Q: What does r²SCAN give for Zn₃P₂ (trizinc diphosphide) (space group Ia3̄)?
A: The calculated VBM–CBM gap is 0.6 eV.
In experiments on Zn3P2 (P42/nmc), the band gap is 1.5 eV (300 K, direct).

Task: estimate the HSE06+D3 result for LiAgAl₂Te₄ (space group I4̄).
Answer: calculated VBM–CBM gap 2.9 eV

Q: What does r²SCAN give for Hf4SeS3 (space group P-6m2)?
A: The calculated VBM–CBM gap is 0.0 eV.

Task: estimate the HSE06 result for SnTa2MoSe3S3 (space group P63).
Answer: calculated VBM–CBM gap 1.1 eV

Q: What does r2SCAN+rVV10 give for TlSbPo₂ (space group P6₃/mmc)?
A: The calculated VBM–CBM gap is 0.0 eV.

Task: estimate the HSE06 result for Pb₆SiO₈ (space group P31c).
Answer: calculated VBM–CBM gap 3.5 eV

Task: estimate the r2SCAN+rVV10 result for BaBe8As2P4 (space group Immm).
Answer: calculated VBM–CBM gap 0.0 eV

Q: What does HSE06 give for InIrS₃ (space group I4₁/amd)?
A: The calculated VBM–CBM gap is 1.7 eV.

Q: What does HSE06 give for Pr₂OCl₃ (space group C2/m) (remark: 4f levels left out)?
A: The calculated VBM–CBM gap is 1.7 eV.

Task: estimate the r²SCAN result for Sr₃LaNi₄H₁₂ (space group Im3̄m).
Answer: calculated VBM–CBM gap 0.0 eV

Q: What does HSE06 give for YS₂ (yttrium disulfide) (space group C2/m)?
A: The calculated VBM–CBM gap is 2.9 eV.

Q: What does HSE06 give for Na₂InAlSn₄ (space group P2₁)?
A: The calculated VBM–CBM gap is 0.7 eV.